Within DFT-r2SCAN, L12-ordered Cu<sub>3</sub>Ag is found to have a density of states within about 0.4 eV of the Fermi level of 0.291 states/eV per atom.
Within DFT-PBE, Ca<sub>2</sub>Bi [I4/mmm] is found to have an energy of formation of -0.8 eV/atom.
Within rev-vdW-DF2, V<sub>S</sub> (q = 0) (site 2 of 3) in a sheet of Sn<sub>3</sub>SiS<sub>8</sub> (24-atom host supercell) (remark: doubtful) is found to have an electron affinity of 5.6 eV.
Within MS2, a nanosheet of BN is found to have an electron affinity of 1.0 eV.